Simulation summary

Formula	Case	Method	Remark	Result
reaction Ru(tmm)(CO)3* + O* → Ru(CO)3* + CH2C(CH2)CH2O* on Ru(0001) precovered with 5.0 O per nm²	1.59 nm² cell, tmm: trimethylenemethane	harmonic transition-state theory on rev-vdW-DF2	this method missed its lab check on clean surfaces' barriers; the barrier may be too low, as DFT didn't follow the whole path; DFT didn't follow the whole path; the saddle is mainly another motion than the bond's breaking; may be too fast, as any rise to the separated fragments isn't counted	log10 k_fwd (s⁻¹ per site, unit coverages) at 200 °C -2.3; log10 k_fwd (s⁻¹ per site, unit coverages) at 300 °C 0.3; log10 k_fwd (s⁻¹ per site, unit coverages) at 400 °C 2.0
detachment of the CCHCHCHCHCH ring from Mo(cyclo[CCHCHCHCHCH])* on Mo(110), with both the ring and Mo remaining adsorbed	-	harmonic transition-state theory on rev-vdW-DF2	this method missed its lab check on barriers	log10(k1/s⁻¹), forward step, T = 200 °C 6.7; log10(k1/s⁻¹), forward step, T = 300 °C 7.8; log10(k1/s⁻¹), forward step, T = 400 °C 8.6; log10 of the reverse rate constant in s⁻¹ at 300 °C, per site at unit coverages 12.2
reaction Rh(EtCp)* → Rh* + (EtCp)* on Rh(111)	-	harmonic transition-state theory on rev-vdW-DF2	this method missed its lab check on barriers; DFT didn't follow the whole path	log10(k1/s⁻¹), forward step, T = 200 °C 2.8; log10(k1/s⁻¹), forward step, T = 300 °C 4.5; log10(k1/s⁻¹), forward step, T = 400 °C 5.6; log10 of the reverse rate constant in s⁻¹ at 300 °C, per site at unit coverages 6.3
H2* → 2 H* on Al/Sc-terminated Al3Sc(111)	-	harmonic transition-state theory on optB88-vdW//rev-vdW-DF2	the same calculation in rev-vdW-DF2 missed its lab check on barriers; DFT didn't follow the whole path	log10(k1/s⁻¹), forward step, T = 200 °C 7.8; log10(k1/s⁻¹), forward step, T = 300 °C 8.5; log10(k1/s⁻¹), forward step, T = 400 °C 9.1; log10 of the reverse rate constant in s⁻¹ at 300 °C, per site at unit coverages 3.8; log10 of the fraction of gas-phase collisions with the surface that lead to reaction at 300 °C -3.7
CH2CC* → CHCC* + H* on the Si-terminated TaSi2(10-12) surface	-	harmonic transition-state theory on r2SCAN+rVV10//rev-vdW-DF2	the same calculation in rev-vdW-DF2 missed its lab check on barriers	log10(k1/s⁻¹), forward step, T = 200 °C 5.8; log10(k1/s⁻¹), forward step, T = 300 °C 7.0; log10(k1/s⁻¹), forward step, T = 400 °C 8.0
SiCl2F(ads) → SiCl2(ads) + F(ads) on Si-terminated tetragonal WSi2(112)	-	harmonic transition-state theory on rev-vdW-DF2	this method missed its lab check on barriers	log10(k1/s⁻¹), forward step, T = 200 °C 3.7; log10(k1/s⁻¹), forward step, T = 300 °C 5.2; log10(k1/s⁻¹), forward step, T = 400 °C 6.2; log10 of the reverse rate constant in s⁻¹ at 300 °C, per site at unit coverages 2.8
H atom transfer from adsorbed AlHI to the Al-terminated θ-CuAl2(001) surface, leaving AlI*	-	harmonic transition-state theory on r2SCAN+rVV10//rev-vdW-DF2	the same calculation in rev-vdW-DF2 missed its lab check on barriers	log10(k1/s⁻¹), forward step, T = 200 °C 6.5; log10(k1/s⁻¹), forward step, T = 300 °C 7.7; log10(k1/s⁻¹), forward step, T = 400 °C 8.5; log10 of the reverse rate constant in s⁻¹ at 300 °C, per site at unit coverages 10.1
the reaction acac* + HI* → Hacac* + I* on Ir(111)	Hacac: acetylacetone (enol), acac: acetylacetonate	harmonic transition-state theory on RPBE//rev-vdW-DF2	the path may rise further; only an estimate, as no saddle converged	log10 k_fwd (s⁻¹ per site, unit coverages) at 200 °C 5.5; log10 k_fwd (s⁻¹ per site, unit coverages) at 300 °C 6.7; log10 k_fwd (s⁻¹ per site, unit coverages) at 400 °C 7.6; log10 of the reverse rate constant in s⁻¹ at 300 °C, per site at unit coverages -4.0
reaction AlH(N(CH3)2)2* → Al(N(CH3)2)2* + H* on Al-terminated Al3Ti(110)	-	harmonic transition-state theory on RPBE//rev-vdW-DF2	-	log10(k1/s⁻¹), forward step, T = 200 °C 9.5; log10(k1/s⁻¹), forward step, T = 300 °C 10.2; log10(k1/s⁻¹), forward step, T = 400 °C 10.7; log10 of the reverse rate constant in s⁻¹ at 300 °C, per site at unit coverages 10.7; log10 of the fraction of gas-phase collisions with the surface that lead to reaction at 300 °C 0.0
SiHCl(ads) → SiH(ads) + Cl(ads) on Si-terminated tetragonal MoSi2(112)	-	harmonic transition-state theory on optB88-vdW//rev-vdW-DF2	the same calculation in rev-vdW-DF2 missed its lab check on barriers	log10(k1/s⁻¹), forward step, T = 200 °C 9.5; log10(k1/s⁻¹), forward step, T = 300 °C 10.0; log10(k1/s⁻¹), forward step, T = 400 °C 10.4
elementary step CHNH2* → CHNH* + H* on the Ru/Si-terminated (110) surface of RuSi in the CsCl structure type	-	harmonic transition-state theory on optB88-vdW//rev-vdW-DF2	the same calculation in rev-vdW-DF2 missed its lab check on barriers	log10(k1/s⁻¹), forward step, T = 200 °C 2.5; log10(k1/s⁻¹), forward step, T = 300 °C 4.3; log10(k1/s⁻¹), forward step, T = 400 °C 5.6; log10 of the reverse rate constant in s⁻¹ at 300 °C, per site at unit coverages 4.8
scission of SiCl2I2* into SiCl2I* and I* on the (100) face of the δ phase of Ni2Si terminated by Ni (axes b < a < c)	-	harmonic transition-state theory on RPBE//rev-vdW-DF2	the barrier may be too low, as DFT didn't follow the whole path	log10(k1/s⁻¹), forward step, T = 200 °C 9.0; log10(k1/s⁻¹), forward step, T = 300 °C 9.7; log10(k1/s⁻¹), forward step, T = 400 °C 10.2; log10 of the fraction of gas-phase collisions with the surface that lead to reaction at 300 °C -3.8
step TaF2* + H* → TaF* + HF* on Al3Ta(110) with Al termination	-	harmonic transition-state theory on RPBE//rev-vdW-DF2	the saddle is only one stage's, and another may be higher; DFT didn't follow the whole path	log10 k_fwd (s⁻¹ per site, unit coverages) at 200 °C -6.8; log10 k_fwd (s⁻¹ per site, unit coverages) at 300 °C -3.3; log10 k_fwd (s⁻¹ per site, unit coverages) at 400 °C -0.8; log10 of the reverse rate constant in s⁻¹ at 300 °C, per site at unit coverages 7.4
surface reaction CHCCHCHC* → CHCHC* + CHC* on the N termination of ε-phase TaN(10-11)	-	harmonic transition-state theory on rev-vdW-DF2	this method missed its lab check on barriers; the barrier may be far too high, as the path may not begin at the reactant's lowest pose	log10(k1/s⁻¹), forward step, T = 200 °C -0.1; log10(k1/s⁻¹), forward step, T = 300 °C 2.1; log10(k1/s⁻¹), forward step, T = 400 °C 3.7; log10 of the reverse rate constant in s⁻¹ at 300 °C, per site at unit coverages 0.2
surface reaction CCCCC_ads → CCCC_ads + C_ads at the Al/Co-terminated (110) surface of CoAl	-	harmonic transition-state theory on rev-vdW-DF2	this method missed its lab check on barriers	log10(k1/s⁻¹), forward step, T = 200 °C -2.1; log10(k1/s⁻¹), forward step, T = 300 °C 0.5; log10(k1/s⁻¹), forward step, T = 400 °C 2.4; log10 of the reverse rate constant in s⁻¹ at 300 °C, per site at unit coverages -0.9
reaction SiCl* → Cl* + Si* on Si/Ti-terminated C54-TiSi2(131) (axes a < b < c)	-	harmonic transition-state theory on r2SCAN+rVV10//rev-vdW-DF2	the same calculation in rev-vdW-DF2 missed its lab check on barriers; the saddle is mainly another motion than the bond's breaking	log10(k1/s⁻¹), forward step, T = 200 °C 12.0; log10(k1/s⁻¹), forward step, T = 300 °C 12.0; log10(k1/s⁻¹), forward step, T = 400 °C 12.0; log10 of the reverse rate constant in s⁻¹ at 300 °C, per site at unit coverages 3.3